formula  symmetry  case  theory  remark  result
Y2TeSeF2  C2/m, monoclinic  biaxial ε∥ = -0.5%, (010) plane  GGA-PBEsol  doubtful  static dielectric constant 20.4
GeSnS3Te  P3m1, trigonal  -  rVV10  -  density of states within about 0.2 eV of the Fermi level 0.437 states/eV per atom; shear modulus (Hill average) 11.74 GPa; Young's modulus (Hill average) 31.89 GPa; elastic constant C11 73.46 GPa; elastic constant C12 41.61 GPa; elastic constant C13 24.54 GPa
Mn2Al3In  Fmmm, orthorhombic  -  HSE  doubtful  formation energy 0.08 eV per atom
In3SnGe2Sb3  R3  -  PBEsol+D3(BJ)  -  density of states within about 0.4 eV of the Fermi level 0.363 states/eV per atom; energy of mixing from InSnSb and InGeSb in the P3m1 structure 6.760 meV/atom